HSEsol gives In₃GaPSb₃ (space group R3m, no. 160) (P = 0.5 GPa) a calculated band gap E_g of 0.00 eV.

GGA-PBEsol predicts that Rh₃NiGa₂ (space group P3̄m1, no. 164) (+2.25% shear deformation between [0001] and [112̄0]) (remark: without LO-TO splitting) has a highest optical phonon frequency at Γ of 248 cm-1.

PET-MAD-S 1.6 (machine-learned potential) gives Zr₂AgCu (space group P4mm, no. 99) a lowest Γ-point phonon frequency excluding acoustic modes (imaginary reported as negative) of 123.6 cm-1.

r2SCAN+D3(BJ)-ATM predicts that Ti3AuN (space group Pm-3m) (+2% biaxial strain in the (001) plane) has a magnetic moment of 0.21 μB per atom.